DFT results

| Crystal | Symmetry | Case | Method | Result |
|---|---|---|---|---|
| MoW3Se6Te2 | P3m1 | +1.5% biaxial strain parallel to (0001) | rev-vdW-DF2 | computed energy band gap 0.54 eV |
| YSc2Al2N5 | R3m | +0.75% biaxial strain in the (10-10) plane | GGA-PBE | lattice parameter c 38.67 Å; mass density 4.551 g/cm3; average nearest-neighbor distance 2.190 Å; shortest center-to-vertex distance in the Sc coordination polyhedron 2.236 Å; d_max from Sc to its first coordination shell 2.257 Å; perpendicular strain ε_⊥ along the (10-10) normal -0.465 % |
| Nb2TaK3O9 | Cmmm | under uniaxial strain of -1% in the [010] direction | GGA-PBEsol | computed minimum direct band gap 1.978 eV |
| GaInAsSb | Pmm2 | +1.2% biaxial strain parallel to (001) | PET-MAD-S 1.6 (machine-learned potential) | volume per atom 29.0 Å3/atom |